Computed values

LDA run on magnesium mercury sulfide (MgHgS2), (010) thin film, film thickness ~9 Å, plane indexed on the ordered lattice, Zn replacing the outermost Hg atoms finished: ionization energy = 6.15 eV
r2SCAN run on RbKNaSb in F-43m, (110) surface, 5.8 Å film finished: ionization energy = 1.93 eV
HSE12s run on sodium beryllium phosphide (NaBeP) in P-6m2, hexagonal, (11-20) facet, t_film = 9.1 Å finished: ionization energy = 4.21 eV
WC run on SrCa3Ge2 in Pmc21, (110) surface, 8.5 Å film finished: ionization energy = 1.55 eV
PBEsol run on hexalithium uranate (Li6UO6) in R-3m, rhombohedral, (10-11) facet, t_film = 15.5 Å finished: ionization energy = 4.74 eV
HISS run on palladium selenite (PdSeO3), two-dimensional (2D) nanosheet finished: ionization energy = 6.79 eV
rev-vdW-DF2 run on BiSbSeTe2 in R3m, rhombohedral, two-dimensional (2D) nanosheet, layer count 2 finished: ionization energy = 5.14 eV
LDA run on CdSiN2(010) in Pna21, orthorhombic, t_film = 10.0 Å finished: ionization energy = 6.01 eV
PBEsol run on strontium lanthanum oxide (Sr2La2O5) in Cmce, orthorhombic, (001) facet, t_film = 13.6 Å finished: ionization energy = 3.99 eV
mBEEF run on strontium gallium nitride (SrGaN) in P4/nmm, tetragonal, (100) facet, t_film = 3.8 Å finished: ionization energy = 2.66 eV
r2SCAN run on YLF (LiYF4) in I41/a, tetragonal, (001) facet, t_film = 13.3 Å finished: ionization energy = 9.21 eV
HSEsol+SOC run on bismuth diselenide (BiSe2) in C2/m, monoclinic, two-dimensional (2D) nanosheet, layer count 3 finished: ionization energy = 5.20 eV
r2SCAN+D3(BJ)-ATM run on Ga4NP2Sb(11-20) in P3m1, trigonal, t_film = 7.6 Å finished: ionization energy = 5.09 eV
LDA run on CaFAt in P4/nmm, tetragonal, two-dimensional (2D) nanosheet, layer count 3 finished: ionization energy = 6.12 eV
PBEsol run on potassium magnesium hydride (K2MgH4) in I4/mmm, tetragonal, (001) facet, t_film = 13.4 Å finished: ionization energy = 3.64 eV
EV93 run on YbAgBi intermetallic in P63mc, hexagonal, (11-20) facet, t_film = 9.6 Å (remark: 4f levels left out) finished: ionization energy = 3.29 eV
HISS run on K2MnCl4Br2(101) in I4/mmm, tetragonal, t_film = 17.0 Å finished: ionization energy = 7.68 eV
LDA run on Tl2ZnSiTe4(100) in I-42m, tetragonal, t_film = 4.2 Å finished: ionization energy = 5.36 eV
HSE06 run on Pb5S3Se2 in C2/m, (110) surface, 8.0 Å film finished: ionization energy = 4.96 eV
LDA run on monoclinic sodium antimony disulfide(001), t_film = 8.5 Å finished: ionization energy = 4.91 eV
r2SCAN+rVV10 run on Ag2AlBO4 in I-4, (100) surface, 9.6 Å film finished: ionization energy = 5.60 eV
r2SCAN+D3(BJ) run on Bi2Sb4SeTe8 in Cm, sheet, 1 layer (remark: doubtful) finished: ionization energy = 5.19 eV
HSE06 run on Ba4SbBr5(110) in C2/m, monoclinic, t_film = 19.0 Å finished: ionization energy = 4.25 eV
HISS run on rubidium copper oxide (RbCuO2) in Cmcm, orthorhombic, (100) facet, t_film = 12.1 Å finished: ionization energy = 5.50 eV